First-principles data

NbNiTe (No. 156) by HSE06 (remark: doubtful: it includes the strain energy of another functional's geometry) -> formation energy per atom 0.1 eV atom⁻¹